layered hexagonal phase of GaN containing calcium at 12.5% and titanium at 12.5% of the cation sites, constrained to stay flat, zero stress, one Ga$_{36}$Ca$_{6}$Ti$_{6}$N$_{48}$ special quasirandom structure (SQS)
functional: r²SCAN+rVV10
remark: not checked against measurements
energy relative to the wurtzite phase: 300.0 meV per formula unit

bare non-crystalline InGaZnO$_{4}$, Hf atom (bonded to 4 N, and to 2 O of the surface) of intact adsorbed Hf(NMe2)4, coverage = 0.86/nm2
functional: PBEsol ΔSCF on r²SCAN+rVV10 geometries
remark: not checked against measurements; one small patch, and a learned potential made the glass; partly dissociated, with a bond stretched by over 18%; less sure for a transition metal in a compound
core-level Hf 4f7/2 binding-energy shift (relative to Hf bonded to 4 N in gaseous Hf(NMe2)4): 1.99 eV

a-HfO$_{2}$ with an OH site density of 6.7 sites/nm², reaction O-H* + SiH3Me → O-SiH2Me* + H2 (SiH3Me = methylsilane), 1.19 nm² surface unit cell, gas-phase pressure of 10 Pa
functional: transition-state theory on r²SCAN+rVV10
remark: this method missed its lab check on sticking probabilities; one patch of a glass that a learned potential made; other bonds change too
Arrhenius activation energy of the reaction from the adsorbed state (250 °C): 0.53 eV
log10 of the prefactor of the reaction from the adsorbed state in s⁻¹ (250 °C): 11.0
log10 of the rate constant of the reaction from the adsorbed state in s⁻¹ (250 °C): 5.9
log10 of the reverse rate constant in s⁻¹ (250 °C): 2.0
log10 of the reaction probability per collision (250 °C): -5.0

A-type lanthanum oxide, H interstitial defect, charge +1, Cs symmetry, atom: the defect's H, with 1 O and 3 La as neighbours
functional: r2SCAN meta-GGA
remark: the structure may be metastable in r2SCAN
single-atom (Einstein) wavenumber (stiffest axis, with all other atoms held): 3402 cm-1
single-atom (Einstein) wavenumber (middle axis, with all other atoms held): 1144 cm-1
single-atom (Einstein) wavenumber (softest axis, with all other atoms held): 507 cm-1